DFT results

Calculations on Ca4Pt3Au [P4/mmm, no. 123] with DFT (r2SCAN) yield an unscreened plasma frequency of 4.70 eV, a root-mean-square Fermi velocity of 9.53 ×10⁵ m/s, a resistivity–mean free path product (ρλ) of 22.0 ×10⁻¹⁶ Ω m², a smallest intraband plasma frequency of 4.66 eV, an ω_p,max of 4.72 eV and a ρ_0λ along the best axis of 21.8 ×10⁻¹⁶ Ω m².
Calculations on Co4Si5 [P2_1/m, no. 11] with DFT (r2SCAN) yield an elastic constant C46 of -5.4 GPa.
Calculations on Zr2Pd2Ga3 [C2/m, no. 12] with DFT (r2SCAN) yield a bare intraband plasma frequency ħω_p of 3.70 eV, a smallest principal value of unscreened ħω_p of 3.05 eV, a lowest plasmon frequency of 14.58 eV, a plasmonic figure of merit −ε′/ε″ at 633 nm of 0.05, an absorptance averaged over the solar spectrum in the opaque limit of 43 % and a light transmittance τ_v of a 10 nm layer of 27 %.
With DFT (r2SCAN), we obtain for La6Ag2O [P2_1/c, no. 14] a ρ × λ (worst axis) of 46.4 ×10⁻¹⁶ Ω m².
With r2SCAN+rVV10, we obtain for Na3Nd2ErTe6 [C2/m, no. 12] an average volume per atom of 32.1 Å^3/atom.
With DFT (r2SCAN), we obtain for MgCu2In [Fm-3m, no. 225] an ε_2^inter(0.5 eV) of 27, an ε_2^inter(0.75 eV) of 13, an ε_2^inter(1 eV) of 4.7, an ε_2^inter(1.25 eV) of 4.4, an ε_2^inter(1.5 eV) of 5.6 and an ε_2^inter(2 eV) of 35.
Calculations on SrMgPt4 [F-43m, no. 216] with DFT (r2SCAN) yield a formation energy per atom of -0.75 eV per atom.
Calculations on Sr2Ca2Pd3 [C2/m, no. 12] with DFT (r2SCAN) yield a L* (CIELAB colour) of 75, a CIELAB red-green coordinate a* of 3, a colour coordinate b* of 9 and a chroma C* of 10.
With r2SCAN+U, we obtain for AgMnIrCl6 [P-31c, no. 163] a minimum iridium–chlorine bond distance d_min of 2.36 Å, a minimum manganese–chlorine bond distance d_min of 2.54 Å and a minimum silver–chlorine bond distance d_min of 2.76 Å.
With DFT (r2SCAN), we obtain for BaNi2Rh [R3m, no. 160] a max. atomic-sphere spin moment m_s of 0.61 μ_B.
Calculations on Au5In [Cmmm, no. 65] with DFT (r2SCAN) yield an unscreened plasma frequency of 7.80 eV, a root-mean-square Fermi velocity of 12.1 ×10⁵ m/s, a resistivity–mean free path product (ρλ) of 10.1 ×10⁻¹⁶ Ω m², a smallest intraband plasma frequency of 7.40 eV, an ω_p,max of 8.12 eV and a ρ_0λ along the best axis of 9.18 ×10⁻¹⁶ Ω m².
Calculations on Ti5S2 [C2/c] with DFT (r2SCAN) yield an avg. Bader vol. (Ti) of 13.6 Å3 and an avg. Bader vol. (S) of 19.5 Å3.